First-principles data

| formula | system | method | remark | result |
|---|---|---|---|---|
| the reaction CH3OH* + O* → CH3O* + OH* on Ru(0001) precovered with 11.8 O per nm² | 1.02 nm² cell | harmonic transition-state theory on optB88-vdW//rev-vdW-DF2 | the same calculation in rev-vdW-DF2 missed its lab check on clean surfaces' barriers | log10 of the forward reaction rate per site in s⁻¹ at unit coverages and 200 °C 8.0; log10 of the forward reaction rate per site in s⁻¹ at unit coverages and 300 °C 8.7; log10 of the forward reaction rate per site in s⁻¹ at unit coverages and 400 °C 9.3; log10(k_rev/s⁻¹) at 300 °C, per site at unit coverages 8.7 |
| oxygen transfer from adsorbed MoO2 to the Si-terminated (10-11) surface of hexagonal MoSi2 to form adsorbed MoO | - | harmonic transition-state theory on rev-vdW-DF2 | this method missed its lab check on barriers | log₁₀ of the forward rate constant k_f (s⁻¹) at 200 °C 3.3; log₁₀ of the forward rate constant k_f (s⁻¹) at 300 °C 4.9; log₁₀ of the forward rate constant k_f (s⁻¹) at 400 °C 6.1; log10(k_rev/s⁻¹) at 300 °C, per site at unit coverages 7.9 |
| decomposition of adsorbed CCCC to adsorbed CCC and adsorbed atomic carbon on Al-terminated RuAl(100) | - | harmonic transition-state theory on r2SCAN+rVV10//rev-vdW-DF2 | the same calculation in rev-vdW-DF2 missed its lab check on barriers | log₁₀ of the forward rate constant k_f (s⁻¹) at 200 °C -8.8; log₁₀ of the forward rate constant k_f (s⁻¹) at 300 °C -5.0; log₁₀ of the forward rate constant k_f (s⁻¹) at 400 °C -2.3; log10(k_rev/s⁻¹) at 300 °C, per site at unit coverages 5.5 |
| adsorbed NH + adsorbed O → adsorbed OH + adsorbed N over Mo(321) | - | harmonic transition-state theory on rev-vdW-DF2 | this method missed its lab check on barriers | log10 of the forward reaction rate per site in s⁻¹ at unit coverages and 200 °C 4.6; log10 of the forward reaction rate per site in s⁻¹ at unit coverages and 300 °C 6.0; log10 of the forward reaction rate per site in s⁻¹ at unit coverages and 400 °C 7.1; log10(k_rev/s⁻¹) at 300 °C, per site at unit coverages 10.3 |
| the reaction SiCl2OH* → SiCl2* + OH* on Si-terminated Mo3Si(110) | - | harmonic transition-state theory on optB88-vdW//rev-vdW-DF2 | the same calculation in rev-vdW-DF2 missed its lab check on barriers | log₁₀ of the forward rate constant k_f (s⁻¹) at 200 °C 5.5; log₁₀ of the forward rate constant k_f (s⁻¹) at 300 °C 6.8; log₁₀ of the forward rate constant k_f (s⁻¹) at 400 °C 7.6; log10(k_rev/s⁻¹) at 300 °C, per site at unit coverages 9.7 |
| reaction Rh(C2H4)2(Cp)* + H* → Rh(C2H4)2* + CpH* on Rh(211) | - | harmonic transition-state theory on optB88-vdW//rev-vdW-DF2 | the same calculation in rev-vdW-DF2 missed its lab check on barriers; only an estimate, as no saddle converged | log10 of the forward reaction rate per site in s⁻¹ at unit coverages and 200 °C 5.5; log10 of the forward reaction rate per site in s⁻¹ at unit coverages and 300 °C 6.9; log10 of the forward reaction rate per site in s⁻¹ at unit coverages and 400 °C 7.9 |
| the reaction SiH3Br* → SiH2Br* + H* on Si-terminated TaSi2(10-12) | - | harmonic transition-state theory on RPBE//rev-vdW-DF2 | it probably has a faster way to split; the reactant is unbound in this method, so this means little | log₁₀ of the forward rate constant k_f (s⁻¹) at 200 °C 3.3; log₁₀ of the forward rate constant k_f (s⁻¹) at 300 °C 4.7; log₁₀ of the forward rate constant k_f (s⁻¹) at 400 °C 5.8 |
| the reaction Ir(acac)(CO)2* → Ir(acac)(CO)* + CO* on Ir(111) precovered with 5.0 O per nm² | 1.61 nm² cell, acac: acetylacetonate | harmonic transition-state theory on optB88-vdW//rev-vdW-DF2 | the same calculation in rev-vdW-DF2 missed its lab check on clean surfaces' barriers; may be too fast, as any rise to the separated fragments isn't counted | log₁₀ of the forward rate constant k_f (s⁻¹) at 200 °C 7.5; log₁₀ of the forward rate constant k_f (s⁻¹) at 300 °C 8.5; log₁₀ of the forward rate constant k_f (s⁻¹) at 400 °C 9.2; decadic logarithm of the reactive sticking coefficient at 300 °C in the absence of blocking by the layer 0.0 |
| reaction AlH3(N(CH3)3)* → AlH2(N(CH3)3)* + H* on Al-terminated γ-TiAl(110) | - | harmonic transition-state theory on optB88-vdW//rev-vdW-DF2 | the same calculation in rev-vdW-DF2 missed its lab check on barriers | log₁₀ of the forward rate constant k_f (s⁻¹) at 200 °C 10.7; log₁₀ of the forward rate constant k_f (s⁻¹) at 300 °C 11.1; log₁₀ of the forward rate constant k_f (s⁻¹) at 400 °C 11.4; log10(k_rev/s⁻¹) at 300 °C, per site at unit coverages 9.0; common logarithm of the reaction probability per molecule striking the surface from the gas at 300 °C 0.0 |
| the reaction Al(dmap)I2* → AlI2* + dmap* on Al-terminated θ-CuAl2(001) | dmap: 1-dimethylamino-2-propoxide | harmonic transition-state theory on r2SCAN+rVV10//rev-vdW-DF2 | the same calculation in rev-vdW-DF2 missed its lab check on barriers; DFT didn't follow the whole path | log₁₀ of the forward rate constant k_f (s⁻¹) at 200 °C 0.4; log₁₀ of the forward rate constant k_f (s⁻¹) at 300 °C 2.6; log₁₀ of the forward rate constant k_f (s⁻¹) at 400 °C 4.2; log10(k_rev/s⁻¹) at 300 °C, per site at unit coverages 2.7; common logarithm of the reaction probability per molecule striking the surface from the gas at 300 °C 0.0 |
| reaction AlCpI2* → AlCpI* + I* on Al/Rh-terminated RhAl(110) | - | harmonic transition-state theory on r2SCAN+rVV10//rev-vdW-DF2 | the same calculation in rev-vdW-DF2 missed its lab check on barriers; the barrier may be far too high, as the path may not begin at the reactant's lowest pose; no saddle, as the path falls straight to the products; further bonds break past the saddle | log₁₀ of the forward rate constant k_f (s⁻¹) at 200 °C 7.2; log₁₀ of the forward rate constant k_f (s⁻¹) at 300 °C 8.5; log₁₀ of the forward rate constant k_f (s⁻¹) at 400 °C 9.4; log10(k_rev/s⁻¹) at 300 °C, per site at unit coverages 3.4; common logarithm of the reaction probability per molecule striking the surface from the gas at 300 °C 0.0 |
| ligand-loss step on Al/Ni-terminated NiAl(110) (Ni(CH3N(CH2)CH2CH2N(CH3)CH3)Cl2* → NiCl2* + CH3N(CH2)CH2CH2N(CH3)CH3*) | - | harmonic transition-state theory on optB88-vdW//rev-vdW-DF2 | the same calculation in rev-vdW-DF2 missed its lab check on barriers; the barrier may be far too high, as the path may not begin at the reactant's lowest pose | log₁₀ of the forward rate constant k_f (s⁻¹) at 200 °C 5.5; log₁₀ of the forward rate constant k_f (s⁻¹) at 300 °C 6.6; log₁₀ of the forward rate constant k_f (s⁻¹) at 400 °C 7.4; log10(k_rev/s⁻¹) at 300 °C, per site at unit coverages 5.1 |
| CH3CH2CH2* dissociation to CH3CH2CH* + H* over the Ru/Si-terminated CsCl-type RuSi(110) slab | - | harmonic transition-state theory on RPBE//rev-vdW-DF2 | - | log₁₀ of the forward rate constant k_f (s⁻¹) at 200 °C 4.9; log₁₀ of the forward rate constant k_f (s⁻¹) at 300 °C 6.3; log₁₀ of the forward rate constant k_f (s⁻¹) at 400 °C 7.2; log10(k_rev/s⁻¹) at 300 °C, per site at unit coverages 9.6 |
| WOBr* → WBr* + O* on W(110) | - | harmonic transition-state theory on optB88-vdW//rev-vdW-DF2 | the same calculation in rev-vdW-DF2 missed its lab check on barriers; further bonds break past the saddle | log₁₀ of the forward rate constant k_f (s⁻¹) at 200 °C 1.0; log₁₀ of the forward rate constant k_f (s⁻¹) at 300 °C 3.0; log₁₀ of the forward rate constant k_f (s⁻¹) at 400 °C 4.4; log10(k_rev/s⁻¹) at 300 °C, per site at unit coverages 3.9 |
| surface reaction Rh(CH2CHCH2)2* → Rh(CH2CHCH2)(CH2CCH2)* + H* on the Si-terminated MnP-type RhSi(011) surface (axes b < a < c) | - | harmonic transition-state theory on r2SCAN+rVV10//rev-vdW-DF2 | the same calculation in rev-vdW-DF2 missed its lab check on barriers; the barrier may be too low, as DFT didn't follow the whole path | log₁₀ of the forward rate constant k_f (s⁻¹) at 200 °C 2.5; log₁₀ of the forward rate constant k_f (s⁻¹) at 300 °C 4.4; log₁₀ of the forward rate constant k_f (s⁻¹) at 400 °C 5.8; log10(k_rev/s⁻¹) at 300 °C, per site at unit coverages 2.3 |
| reaction Ti(CH3NCH2)(N(CH3)2)3* → Ti(N(CH3)2)3* + CH3NCH2* on Si-terminated C54-TiSi2(111) | - | harmonic transition-state theory on optB88-vdW//rev-vdW-DF2 | the same calculation in rev-vdW-DF2 missed its lab check on barriers; the surface itself rearranges | log₁₀ of the forward rate constant k_f (s⁻¹) at 200 °C 2.2; log₁₀ of the forward rate constant k_f (s⁻¹) at 300 °C 4.1; log₁₀ of the forward rate constant k_f (s⁻¹) at 400 °C 5.4; log10(k_rev/s⁻¹) at 300 °C, per site at unit coverages 0.4 |
| cleavage of CH3CH* into CH3* and CH* on δ-Ni2Si(100) terminated by Ni (axis convention b < a < c) | - | harmonic transition-state theory on RPBE//rev-vdW-DF2 | - | log₁₀ of the forward rate constant k_f (s⁻¹) at 200 °C -0.3; log₁₀ of the forward rate constant k_f (s⁻¹) at 300 °C 2.1; log₁₀ of the forward rate constant k_f (s⁻¹) at 400 °C 3.7; log10(k_rev/s⁻¹) at 300 °C, per site at unit coverages 6.1 |
| Ti(CH3CH(CH2)CH3)I3* → Ti(CH3C(CH2)CH3)I3* + H* on the Al-terminated Al3Ti(110) surface | - | harmonic transition-state theory on rev-vdW-DF2 | this method missed its lab check on barriers; further bonds break past the saddle | log₁₀ of the forward rate constant k_f (s⁻¹) at 200 °C 3.0; log₁₀ of the forward rate constant k_f (s⁻¹) at 300 °C 4.8; log₁₀ of the forward rate constant k_f (s⁻¹) at 400 °C 6.1; log10(k_rev/s⁻¹) at 300 °C, per site at unit coverages 7.9 |
| H loss from cyclo[CH2CH2CHCHCH2CHCHCH]* to the surface, giving cyclo[CH2CHCHCH2CHCHCHCH]* + H*, on Cu(111) | - | harmonic transition-state theory on RPBE//rev-vdW-DF2 | - | log₁₀ of the forward rate constant k_f (s⁻¹) at 200 °C -0.3; log₁₀ of the forward rate constant k_f (s⁻¹) at 300 °C 2.0; log₁₀ of the forward rate constant k_f (s⁻¹) at 400 °C 3.6; log10(k_rev/s⁻¹) at 300 °C, per site at unit coverages 8.9 |